(benzene)(1,3-cyclohexadiene)ruthenium adsorbed on bare Cu(111), molecular adsorption, coverage 1.14 nm⁻² by r2SCAN+rVV10 => shortest bond from adsorbate C to surface Cu 2.72 Å, largest Ru-C bond length change, adsorbed minus free molecule -0.016 Å